PBE+SOC run on HfNi2Si2 in I4/mmm, -2.4% biaxial strain in the (001) plane finished: density of states within about 0.2 eV of the Fermi energy = 0.609 states/eV per atom
PET-OMat-S (machine-learned potential) run on NbTaN₂ in Cm finished: formation enthalpy = -1.1 eV atom⁻¹
GGA-PBEsol run on Ti₂SrBaO₆ in I4mm, ε_biax = -2% in the (100) plane finished: V/N = 12 Å³ per atom
GGA-PBEsol run on Rb2TeCl3Br3 in R3m, +3% uniaxial strain along [11-20] finished: V/N = 33 Å³ per atom